First-principles data

Within DD-RSH-CAM, P on Zn's site in MgZn3Se4 [P-43m] (an ordered alloy) is found to have a distance from the P atom to its nearest neighbour, Se (charge +3) of 2.23 Å, a displacement of the P atom from the lattice site (charge +3) of 0.04 Å, a distance from the P atom to its nearest neighbour, Se (charge +2) of 2.35 Å, a displacement of the P atom from the lattice site (charge +2) of 0.01 Å, a distance from the P atom to its nearest neighbour, Se (charge +1) of 2.48 Å and a displacement of the P atom from the lattice site (charge +1) of 0.01 Å.